Computed values

Ru2ZrSi (Fm-3m) by DFT-r2SCAN => crystal density 9.06 g/cm3, decomposition energy (negative if stable) 0 meV atom⁻¹, cohesive energy (E_coh) 6.52 eV per atom
tetragonal zinc phosphide, temperature: 900, bands: hse06, carriers: holes, doping: 19 by strained cells' levels (r2SCAN, without spin-orbit coupling) => deformation potential constant for holes 2.5 eV
K4Tl8La4SeS11 (Pm) by a fit to the RPA's screening (on r2SCAN's bands) => inverse screening length μ 1.16 Å⁻¹
tetragonal NbSc4P5 (I4/mmm) by DFT-r2SCAN => heat of formation -1.49 eV per atom
tetragonal PbCs2Si (I-42d), temperature: 300 by Boltzmann equation in r2SCAN => average κ_L (r2SCAN, 300 K) 0.20 W/m-K, minimum principal component of κ_ph(300 K) from the BTE at the r²SCAN level 0.19 W/m-K, κ_L anisotropy (max/min) at 300 K from the r²SCAN phonon BTE 1.06, mean phonon Γ/ω at 300 K (r2SCAN BTE) 7.68 %, Wigner coherence term as a fraction of the total lattice thermal conductivity at 300 K (r2SCAN, Boltzmann transport) 47.45 %
orthorhombic tin monoselenide (Pnma) by DFT-HSE06 => computed E_gap 0.36 eV; vs measured: band gap = 0.88 eV (B29)
rhombohedral Mo2Pb3O9 (R-3m) by r2SCANh => heat of formation -1.71 eV per atom
(201) monoclinic Bi3S4Cl surface (C2/m) by DFT-r2SCAN (remark: perhaps lowered by a distortion) => E_surf 0.13 J/m^2